First-principles data

monoclinic (P21/c) HfO2 where La and Ce occupy 12.5% and 6.25% of the cation sites and compensating vacancies occupy 3.12% of the O sites, fully relaxed, single Hf26La4Ce2O62 SQS; r2SCAN+rVV10 (remark: not checked against measurements; the polar phase is strongly distorted); ΔE vs. Pca2_1 40.3 meV per formula unit
amorphous HfSiO4, one H2O molecule, at one cell's bottleneck, in a ring of 2 Hf, 5 Si and 7 O atoms, centred 1.82 Å from the nearest atom of the undisturbed glass, closest contact H to O 1.77 Å; rev-vdW-DF2 on r2SCAN+rVV10 geometries (remark: not checked against measurements; a learned potential made the glass; for the intact gas, which may also react with the glass); Ea for permeation (highest transition state on the easiest route through the glass vs. the free gas) 0.31 eV; Ea for diffusion (highest transition state on the easiest route through the glass vs. the most stable site) 1.58 eV
bare AlN(10-10), band of the Mo-Cl stretch of Cl bonded to Mo (mixed with the motion of the slab's own bonds; one mode per cell) at the reacting site after the step MoO2Cl2 → MoO2Cl* + Cl*, 0.9 nm² supercell; rev-vdW-DF2 (remark: the product may have lower forms; less sure, as it couples to atoms that were held); ω_harm 406 1/cm
fluorine adatom layer on the RhAl(110) surface exposing both aluminum and rhodium, 1.01 nm² surface supercell; r2SCAN+rVV10//rev-vdW-DF2 (remark: not checked against measurements; the surface itself rearranges; at best metastable in rev-vdW-DF2; may be far too high, as forms that rebuild the surface were set aside); adlayer formation energy per adsorbate at 13.8/nm², with gas-phase F2 as the reference state -3.73 eV; adlayer formation energy per adsorbate at 15.8/nm², with gas-phase F2 as the reference state -3.65 eV
the gas-phase reaction InI3 + H2S → InI2(SH) + HI; r2SCAN-D4//PBE0-D3(BJ) (remark: not checked against measurements); ΔH(298 K) of reaction 49.7 kJ mol⁻¹
Al(CH3)3Br/γ-TiAl(110) (Al-terminated); rev-vdW-DF2 (remark: this method missed its lab check); formation energy relative to Al(s), HBr(g), CH4(g) and H2(g) -0.13 eV
amorphous HfO2 with 6.7 OH groups/nm², Cl atom (bonded to Zr, and to Hf of the surface; Cl-Zr 2.57 Å, Cl-surface Hf 2.62 Å) of intact adsorbed ZrCl4, at a coverage of 0.84/nm²; r2SCAN ΔSCF on r2SCAN+rVV10 geometries (remark: its lab check passed, but had no case like this; one small patch, and a learned potential made the glass; a bond of the surface opens); Cl 2p3/2 core-level binding energy (CLBE, from the surface's pre-adsorption vacuum level, aligned to one measured peak) 203.37 eV
SiHMe3 adsorbed on bare W(110), coverage 0.88 per nm², reacted: split into SiC3H9 (on W) and H (on W), 1 Si-H bond opened; r2SCAN+rVV10 (remark: this method missed its lab check; other products may be lower); adsorption energy of the reacted state relative to the gas-phase molecule (negative if exothermic) -2.35 eV
amorphous oxide with a metal composition of In:Ga:Zn = 5:1:6, Zn atom (with a share of the trapped electrons; neighbours O at 1.97, 2.01 and 2.03 Å; nearest metal In at 2.56 Å; 4.76 Å from the defect) at interstitial H (charge -1; as a hydroxyl; nearest metals In at 2.2 Å, Zn at 2.4 Å, Zn at 2.5 Å, In at 2.5 Å and In at 2.9 Å); r2SCAN meta-GGA (remark: such values missed their lab check; a learned potential made the glass; metals trap two of the electrons, and in HSE06 such forms are almost never as stable as charge +1; includes a lasting rearrangement of the glass); C_Q (e²qQ/h) of ⁶⁷Zn 16.2 MHz; quadrupolar asymmetry parameter ηQ 0.67
gaseous SiH(NHtBu), name: (tert-butylamido)hydridosilicon; binary-encounter-Bethe (BEB) theory on Hartree-Fock orbitals with an ωB97M-V threshold (remark: not checked against measurements); maximum total EI cross section 16.5 Å²; peak position of the electron-impact ionization cross section 70 eV
gaseous ZrCl3(NSi2H6), name: trichloro(disilylamido)zirconium; ωB97X-D3(BJ); ∠(Cl–Zr–N)_max 112 degrees
the gas-phase dissociative electron attachment e⁻ + InMe(OMe) → In(OMe) + CH3⁻; B2GP-PLYP-D3(BJ)//ωB97X-D3(BJ) (remark: not checked against measurements); reaction threshold energy from thermochemistry at 0 K 0.59 eV
amorphous oxide with a metal composition of In:Ga:Zn = 4:2:3, O atom (bonded to 2 In and 2 Ga; 3.52 Å from the defect) at an O vacancy holding two H (charge +2; as one H on metal and a hydroxyl; the missing O was bonded to 3 In and 1 Zn; nearest metals In at 2.0 Å, Zn at 2.1 Å, In at 2.3 Å, In at 2.7 Å and Ga at 3.1 Å); LAK on r2SCAN geometries (remark: such values missed their lab check; a learned potential made the glass); ¹⁷O quadrupole coupling C_Q (eQV_zz/h) 2.95 MHz
amorphous Al2O3 with 7.2 OH/nm², reaction [C4H12NSi]* + Ru(tmm)(CO)3 → [C4H12NSi]Ru(tmm)(CO)2* + CO (Ru(tmm)(CO)3 = tricarbonyl(trimethylenemethane)ruthenium) at a full inhibitor layer of bis(dimethylamino)dimethylsilane (bound by SiMe2(NMe2)2 + H* → SiC4H12N* + C2H7N; 1.8 per nm²), less one molecule per cell,, cell footprint 1.11 nm², gas pressure set to 10 Pa; transition-state theory on rev-vdW-DF2//r2SCAN+rVV10 (remark: not checked against measurements; an unconfirmed saddle; one patch of a glass that a learned potential made; the slab has a lower form; with estimated vibrations); log10 of the net rate per site in s⁻¹ at 150 °C, ignoring competing reactions -17.4; log10 of the net rate per site in s⁻¹ at 250 °C, ignoring competing reactions -14.1; log10 of the net rate per site in s⁻¹ at 350 °C, ignoring competing reactions -11.8
amorphous oxide with a metal composition of In:Ga:Zn = 2:1:2, O atom (bonded to 2 Ga and 2 Zn; 2.53 Å from the defect) at interstitial H (charge -1; as a hydroxyl; nearest metals Zn at 2.4 Å, Ga at 2.5 Å, Ga at 2.6 Å, In at 2.8 Å and Ga at 2.8 Å); HSE06 on r2SCAN geometries (remark: such values missed their lab check; a learned potential made the glass; the structure isn't a minimum in HSE06; it may ionize in a larger cell; metals trap two of the electrons, and in HSE06 such forms are almost never as stable as charge +1; includes a lasting rearrangement of the glass); ¹⁷O quadrupole coupling C_Q (eQV_zz/h) 2.73 MHz
gas-phase dissociation Mo(CO)5(PMe3) → Mo(CO)4(PMe3) + CO; PBE0-D3(BJ)//ωB97X-D3(BJ) (remark: not checked against measurements); BDE(0 K) 1.81 eV
gas-phase reaction GaBr3(NH2Me) → GaBr3 + MeNH2; ωB97M(2)//PBE0-D3(BJ) (remark: this method missed its lab check); BDE at 298 K 142.3 kJ mol⁻¹
a Ga dangling bond (backed by two As and one O) near the interface of Al2O3 on cation-terminated In0.5Ga0.5As(001), 0.5 Å into the In0.5Ga0.5As from interface 1, the upper cation-terminated (001) face of In0.5Ga0.5As against Al2O3, total charge +1, reaction: Ga-H + H on an anion → bare Ga + H2; HSE06 hybrid DFT (remark: one path at one site in one model; not checked against measurements); relative IS energy (reference: neutral dangling bond alone + H2 gas + hole at Ev of In0.5Ga0.5As) -1.42 eV; saddle-point energy referenced to the lone neutral dangling bond, a free H2 molecule and a hole at the In0.5Ga0.5As VBM -0.64 eV; energy of the final configuration relative to an isolated uncharged dangling bond, H2 in vacuum and a hole at the valence-band maximum of In0.5Ga0.5As -0.82 eV
O interstitial in amorphous In-Ga-O (In:Ga = 3:1), at a site where it rests at charge 0 as a peroxide ion, with O bonded to In at 2.12 Å, In at 2.13 Å, In at 2.63 Å, and O bonded to In at 2.16 Å, In at 2.41 Å, In at 2.54 Å; r2SCAN meta-GGA (remark: a learned potential made the glass; not checked against measurements, and a related check on crystals missed; one site in one model); trap level Et − Ev (2−/0) 0.82 eV
gaseous SnMe3⁺, singlet, cation of: trimethyltin; ωB97X-D3(BJ); net atomic charge of tin in the Hirshfeld scheme 0.86 e; charge per CH3 ligand (Hirshfeld) 0.05 e
Al-doped HfO2/SiO2 on Si(001), Si atom (bonded to 3 Si at 2.28 to 2.40 Å; 0.0 Å from the defect's centre; 1.0 Å into the Si from the Si/SiO2 interface at the channel's upper face) at a Si dangling bond (backed by three Si) (charge +1; 1.0 Å into the Si from the Si/SiO2 interface at the channel's upper face) in a stack; HSE06 hybrid DFT (remark: one small model of the interface); ground-state Si partial charge from intrinsic atomic orbitals 0.22 e
IM2 (aqueous Si–Ge cleavage by OH⁻, SiH(SiH3)2-GeH3 cluster model of SiGe), 3 further explicit waters, etchant at 1 mol/L, associative path; at this point: with the bond broken and a new group on the center; ωB97M-V/SMD//B3LYP-D4; WBI(Si–Ge_leaving) 0.26; q_IAO(central Si) 0.60 e; IAO charge q(Ge) of the leaving atom -0.27 e; new-bond Si–O Wiberg index 0.61
the gas-phase dissociative ionization e⁻ + MoO(acac) → Mo(acac)⁺ + O + 2 e⁻, acac: acetylacetonato; ωB97M-V//ωB97X-D3(BJ) (remark: not checked against measurements; a ground state's spin is unsure); reaction threshold energy from thermochemistry at 0 K 12.44 eV
amorphous WO3 with 4.1 OH per nm² (a model of tungsten's native oxide), reaction [C4H9S]* + MoCl5 → Cl* + [C4H9S]MoCl4 at a full inhibitor layer of butanethiol (bound by BuSH + OH* → C4H9S* + H2O; 4.1 per nm²), 1.46 nm² cell; HSE06-D3(BJ)//r2SCAN+rVV10 (remark: not checked against measurements; a lower path may exist; an unconfirmed saddle; one patch of a glass that a learned potential made); saddle-point energy relative to the isolated reactants 0.24 eV; reaction barrier from the adsorbed state 1.04 eV